Simulation summary

Nb₂TaO₃ in No. 123, compare: mixture by PBE against the same mixture => E(compound) − E(competing-phase mixture) in DFT-PBE -3 meV atom⁻¹
Ni3CdZn2 in P4/mmm, compare: mixture by PBE against the same mixture => E(compound) − E(competing-phase mixture) in DFT-PBE 31 meV atom⁻¹
Li6PbSi in P4/mmm, compare: mixture by PBE against the same mixture => E(compound) − E(competing-phase mixture) in DFT-PBE 30 meV atom⁻¹